compound & system & functional & remark & polar displacement in the film's middle as a share of the bulk's (along the bulk's direction) [%] & polar displacement of the cations relative to the anions in the film's middle (in-plane magnitude) [Å] & polar displacement of the cations relative to the anions in the film's middle (out-of-plane magnitude) [Å] \\
\hline
free-standing HfO$_2$ slab (parent phase: polar orthorhombic Pca21, orientation: (010), cation layers: 6) & polar axis: c, adsorbed HCl: 2 per face, cell area: 26 Å² & r2SCAN+rVV10 & not checked against measurements & 107 & 0.307 & 0.000 \\